Computed values

At the rev-vdW-DF2 level, orthorhombic AlB3N2As2 in Pmm2 (at 2 GPa) shows a longest center-to-vertex distance in the B coordination polyhedron of 1.720 Å and a change in cell volume of -4.258 %.